Formula & Space group & Theory & Remark & Energy of formation [eV per atom] \\
\hline
WPdSi2 & P4/mmm & SG4 & - & -0.28 \\
Cu2Ir & Cmcm & MACE-MPA-0 (machine-learned potential) & - & 0.15 \\
orthorhombic AlGaMgO$_4$ & #74 & optB88-vdW & doubtful: it includes the strain energy of another functional's geometry & -2.80 \\
tetragonal CuGa$_2$SrZn & #119 & DFT-PBEsol & - & -0.33 \\
tetragonal Ti$_2$Zn$_3$Zr & #123 & DFT-r2SCAN & - & -0.26 \\
orthorhombic AuEuMg$_2$ & #63 & DFT-HSE06 & - & -0.49 \\
Rb2AuH & R-3m & rSCAN & doubtful: it includes the strain energy of another functional's geometry & -0.21 \\
hexagonal HfReSi & #189 & DFT-HSE06 & doubtful: it includes the strain energy of another functional's geometry & -0.90 \\
tetragonal Al$_4$CN$_2$O & #121 & MACE-MPA-0 (machine-learned potential) & - & -1.38 \\
TaNb2Au6In3 & Cmmm & DFT-PBEsol & - & -0.14 \\
monoclinic Ge$_2$S$_3$Sn$_2$Te & #6 & r2SCAN+rVV10 & - & -0.32 \\
tetragonal AuPtTi & #129 & DFT-r2SCAN & - & -0.79 \\
tetragonal AgGe$_2$NiY & #119 & DFT-r2SCAN & - & -0.47 \\
Co4Pt & Immm & r2SCAN+rVV10 & - & -0.05 \\
orthorhombic K$_2$Se$_2$Zn & #72 & N12 & - & -0.94 \\
orthorhombic S$_5$SeZn$_6$ & #25 & PET-MAD-S 1.6 (machine-learned potential) & - & -0.99 \\
monoclinic C$_2$N$_4$NbTa$_4$Zr & #8 & DFT-PBEsol & - & -1.00 \\
monoclinic CaCd$_2$Rb$_2$Te$_4$ & #12 & DFT (LDA) & doubtful: it includes the strain energy of another functional's geometry & -0.92 \\
tetragonal Ag$_4$BNi$_2$Ti$_2$ & #139 & DFT-HSE06 & - & 0.26 \\
cubic CoRuScZr & #216 & DFT-PBEsol & - & -0.49 \\
trigonal HgS$_3$TeZn$_3$ & #156 & BEEF-vdW & - & -0.51 \\
orthorhombic Au$_3$Cu$_3$Hf$_3$TiZr$_2$ & #35 & r2SCAN+rVV10 & - & -0.35 \\
trigonal AsInLi & #164 & MS2 & doubtful: it includes the strain energy of another functional's geometry & -0.44 \\
cubic Al$_2$RhRu & #225 & BEEF-vdW & - & -0.93 \\